Simulation summary

## Sc2Ru3Co (R-3m)
HSE06 hybrid DFT results
heat of formation: -0.4 eV per atom

## MnAsTe2 (R-3m), (4,4) superlattice
GGA-PBEsol results
net magnetization: 1.0 μ_B/atom

## Ti4Ni3Pt3 intermetallic (C2/m), (2,2) superlattice
r2SCAN meta-GGA results
mass per unit volume: 11.13 g/cm³
mean nearest-neighbour (NN) spacing: 2.510 Å
lattice parameter a: 4.614 Å
unit-cell edge length b: 13.97 Å
c-axis length: 8.849 Å
conventional unit-cell parameter β: 94.21 deg

## Sc3Hf intermetallic (P2_1/m)
PET-OMAD-S (machine-learned potential) results
bulk modulus B: 57 GPa

## indium antimonide InSb (P4/nmm)
LDA (VWN) results
calculated energy band gap: 0.0 eV
measured: InSb (zincblende, F-43m): band gap 0.17 eV (300 K)

## U2SOTe2 (P-4m2), (1,1) superlattice
HSE06 hybrid DFT results
calculated energy band gap: 0.0 eV

## PtSeS (P3m1)
r2SCAN+D3(BJ) results
heat of formation: -0.5 eV per atom

## Sc4Ru2LiCu intermetallic (P4/nmm), (2,2) superlattice
GGA-PBEsol results
Debye temperature from elastic constants: 347.7 K

## Ni2Sn2Al (P-3m1)
GGA-PBEsol results
V/N: 16 Å3/atom

## Th2SnPbS6 (P-1), 2 + 2 superlattice
MACE-MPA-0+D3(BJ) (machine-learned potential) results
Hill shear modulus: 28.97 GPa
E_VRH: 75.01 GPa
Hill-averaged Poisson ratio: 0.295
v_L (polycrystal): 3.857 km/s
transverse wave speed c_T in a polycrystalline solid: 2.081 km/s
Debye temperature from elastic constants: 238.5 K

## GeInBiSe (P3m1)
MACE-MPA-0+D3(BJ) (machine-learned potential) results
Hill shear modulus: 11.46 GPa
E_VRH: 31.19 GPa
c11: 58.59 GPa
c12: 29.11 GPa
c13: 30.94 GPa
c33: 41.30 GPa

## Ta5V5Ru2 (Pmmm), 1 + 1 superlattice
HISS results
calculated energy band gap: 0.0 eV